Computed values

Within r2SCAN meta-GGA, YMg4Zn2 (Cmmm, no. 65) is found to have a colour CIELAB (L*) of 87, a colour CIELAB (a*) of -1, a colour CIELAB (b*) of -4 and a colour CIELAB (C*) of 4.

C28H22Cl2N4O8Re2 (P-1) was studied in r2SCAN+rVV10 shifted to the HSE06 gap, where its refractive index at 589 nm (at 32° from a) equals 1.85, its refractive index at 589 nm (at 44° from b) equals 1.95 and its refractive index at 589 nm (at 35° from c) equals 2.10.

C8H12CdCl2N6O6 (P-1, no. 2) was studied in r2SCAN+rVV10, where its mean Bader charge (Cd) equals 1.26 e, its mean Bader charge (C) equals 0.88 e, its mean Bader charge (O) equals -0.91 e, its mean Bader charge (N) equals -0.94 e, its mean Bader charge (H) equals 0.35 e and its mean Bader charge (Cl) equals -0.69 e.

Within r2SCAN+U, NaCaMn2(HPO4)2(PO4) (C2/c) is found to have a gap slope with pressure of 3.6 meV/GPa, a calculated gap slope with log volume of -0.31 eV, a calculated least direct gap slope with log volume of -1.07 eV, a log moment slope with log volume of 0.02 and a hydrostatic bulk modulus of 87.5 GPa.

La2ScTiS6 (P2_1/c, no. 14) was studied in r2SCAN meta-GGA, where its bulk over shear modulus equals 2.19, its longitudinal sound speed equals 5.56 km/s, its transverse sound speed equals 2.96 km/s, its mean sound speed equals 3.31 km/s, its Debye temperature equals 351 K and its minimum lattice thermal conductivity equals 0.81 W/(m K).

YAg5Zn7 (Imm2, no. 44) was studied in r2SCAN meta-GGA, where its interband ε2 (3 eV) equals 8.8 and its interband ε2 (5 eV) equals 4.8.

InIrCl6 (C2, no. 5) was studied in r2SCAN+rVV10, where its electrons per atom (filled shells, In 5s) equals 0.9, its band centre from the valence band top (filled shells, In 5s) equals -6.99 eV, its electrons per atom (filled shells, In 5p) equals 1.4, its electrons per atom (filled shells, Ir 5d) equals 7.4, its band centre from the valence band top (filled shells, Ir 5d) equals -2.27 eV and its electrons per atom (filled shells, Cl 3p) equals 5.3.

Co6OF11 (C2, no. 5) was studied in r2SCAN+U, where its volume equals 11.5 Å³/atom.

Within r2SCAN+rVV10, Ag2CdGeTe3Se (Cm, no. 8) is found to have a quadrupole coupling size (Ge) of 3.38 MHz, a highest NQR line (Ge) of 0.558 MHz, a field gradient Vzz (Se) of 28.4 ×10²¹ V/m² and a field gradient's asymmetry (Se) of 0.31.

La2AuP2O (C2/m) was studied in r2SCAN meta-GGA, where its states at the Fermi level equals 0.030 per eV per atom.

Sc3As2 (Pnma, no. 62) was studied in r2SCAN meta-GGA, where its unscreened plasma energy of free electrons equals 1.91 eV, its least unscreened plasma energy over polarisations equals 1.53 eV, its lowest plasmon equals 16.65 eV, its sunlight absorbed by an opaque piece equals 60 %, its daylight through a 10 nm film equals 42 % and its width of hyperbolic range equals 0.00 eV.

Ta2AuZn (Cmm2, no. 35) was studied in r2SCAN meta-GGA, where its absorption of a small sphere in water (400 to 700 nm) equals 16 μm²/μm³ and its absorption of a small sphere in water (700 to 1350 nm) equals 4.2 μm²/μm³.